Calculated properties

According to transition-state theory on ωB97M-V//r2SCAN+rVV10, the reaction C11H19O2* + H2O → Hthd + OH* at a full inhibitor layer of 2,2,6,6-tetramethyl-3,5-heptanedione (enol) (bound by Hthd + NH2* → C11H19O2* + NH3; 1.7 per nm²) on a-Si3N4 slab terminated by NH2 (4.3 nm⁻²) and NH (4.3 nm⁻²) (at a gas pressure of 10 Pa, in a 1.16 nm² simulation cell) (remark: r2SCAN+rVV10 missed its lab check on layers' densities and losses; crowded by its periodic images; its edge-sharing tetrahedra may be unusually reactive; one patch of a glass that a learned potential made; the slab has a lower form) has a kB T² d ln k/dT for the reaction from the adsorbed state at 250 °C of 1.01 eV and a base-10 logarithm of the unimolecular rate constant from the adsorbed state in s⁻¹ at 250 °C of 1.1.